DFT results

Within r2SCAN, Hf₂ZrO in Pnna is found to have a mean density of states in a window of roughly ±0.4 eV centred on EF of 0.437 states/eV per atom. An Inᵢ[0] center in Ni₃In₇ in Im3̄m (supercell size: 40 atoms) was studied in BEEF-vdW, where its mean density of states in a window of roughly ±0.4 eV centred on EF equals 0.277 states/eV per atom. Within LDA, Bi substituting for Ge (site 1 of 3) in ZrTiNi2Ge4 in P4mm (1 in 16) is found to have a mean density of states in a window of roughly ±0.4 eV centred on EF of 0.688 states/eV per atom. Within r²SCAN+SOC, a Pt_Ir center in Ru₄Ir in R3̄m (substitution level 1/7) is found to have a mean density of states in a window of roughly ±0.4 eV centred on EF of 0.975 states/eV per atom.